WRh3 (P63/mmc), Cu substituting for W, 1 in 6; optB88-vdW (remark: doubtful: it includes the strain energy of another functional's geometry); substitution energy 1.21 eV
TaW (P4/nmm, tetragonal), tantalum-site niobium, 1 out of 16; hybrid DFT (HSE06); substitution energy 0.09 eV
Sr2TaN3 (C2/c), As substituting for N (site 1 of 4), 1 in 12; DFT (LDA) (remark: doubtful: it includes the strain energy of another functional's geometry); substitution energy 2.25 eV
PdZn7 (Fm-3m), In substituting for Zn (next to 12 Zn), 1 in 28; DFT-PBEsol (remark: doubtful); substitution energy 0.87 eV
ZrW2O8 (Pmn2_1, orthorhombic), oxygen-site chlorine (site 4 of 6), 1 out of 32; hybrid DFT (HSE06); substitution energy 1.86 eV
δ-AuSn (P63/mmc), Ni substituting for Au, 1 in 16; WC (remark: doubtful: it includes the strain energy of another functional's geometry); substitution energy 0.03 eV
TiPtTe4 (P-3m1, trigonal), platinum-site aluminum, 1 out of 4; r²SCAN+D3(BJ); substitution energy 0.24 eV
Hf4TaSe10 (P-3m1, trigonal), selenium-site chlorine (site 1 of 5), 1 out of 40; r²SCAN+D3(BJ); substitution energy -0.37 eV
CsCaHF2 (P4/mmm, tetragonal), calcium-site bismuth, 1 out of 6; WC (remark: doubtful: it includes the strain energy of another functional's geometry); substitution energy 6.20 eV
AuIn2 (Fm-3m, cubic), indium-site iridium, 1 out of 16; LAK (remark: doubtful: it includes the strain energy of another functional's geometry); substitution energy 2.00 eV
MnFe3Co3Pt (P4mm), Ni substituting for Mn, 1 in 4; PET-OMat-S (machine-learned potential) (remark: not the ground state); substitution energy -0.09 eV
WMn4Ru (F-43m, cubic), tungsten-site titanium, 1 out of 4; MS1 (remark: doubtful: it includes the strain energy of another functional's geometry); substitution energy -0.51 eV
ZnSiO3 ilmenite, zinc-site tantalum, 1 out of 8; DFT (LDA) (remark: doubtful: it includes the strain energy of another functional's geometry); substitution energy 3.18 eV
rocksalt YN (Fm-3m, cubic), nitrogen-site selenium, 1 out of 27; DFT (LDA) (remark: doubtful: it includes the strain energy of another functional's geometry); substitution energy 1.57 eV
BeAg2SiS4 (I-4, tetragonal), silicon-site germanium, 1 out of 5; r²SCAN+SOC; substitution energy 1.04 eV
NiAs-type TiS, titanium-site magnesium, 1 out of 18; rev-vdW-DF2 (remark: doubtful: it includes the strain energy of another functional's geometry); substitution energy 1.68 eV